Computed values

* rhombohedral LaPd2Ga [R-3m, #166], at the lattice parameters of LaPd2Sn: SCAN+rVV10 D(E) averaged from about 0.2 eV below to about 0.2 eV above E_F 0.523 states/eV per atom, average v_F 5.798 10⁵ m/s
* Pb3GeSi6 [R3m]: rev-vdW-DF2 D(E) averaged from about 0.2 eV below to about 0.2 eV above E_F 0.123 states/eV per atom
* VN [P-62m], on the lattice of TiN: DFT (LDA) D(E) averaged from about 0.2 eV below to about 0.2 eV above E_F 0.390 states/eV per atom
* CaLa2Hg3 [P4/mmm]: AM05 D(E) averaged from about 0.2 eV below to about 0.2 eV above E_F 0.901 states/eV per atom
* tetragonal Pt2Rh [I4/mmm, #139]: DFT (r2SCAN) D(E) averaged from about 0.2 eV below to about 0.2 eV above E_F 1.847 states/eV per atom, average v_F 3.713 10⁵ m/s, direction-averaged Drude plasma frequency 8.071 eV, unscreened plasma energy in the basal plane 8.140 eV, c-axis Drude plasma frequency 7.931 eV, ⟨ρλ⟩ (orientational average) 3.560 10⁻¹⁶ Ω m²
* Heusler ScCu2In [Fm-3m, #225], biaxially strained by +2% in the (001) plane: MS-PBEl D(E) averaged from about 0.2 eV below to about 0.2 eV above E_F 0.363 states/eV per atom, average v_F 6.187 10⁵ m/s, ΔE vs. the undeformed cell 4.191 meV/atom, average in-plane stress (tensile positive) 2.534 GPa
* rhombohedral BaNi2Cd [R-3m, #166]: hybrid DFT (HSE06) D(E) averaged from about 0.2 eV below to about 0.2 eV above E_F 0.419 states/eV per atom, average v_F 6.190 10⁵ m/s
* trigonal ScHf2N3 [P-3m1, #164]: r2SCAN+SOC D(E) averaged from about 0.2 eV below to about 0.2 eV above E_F 0.247 states/eV per atom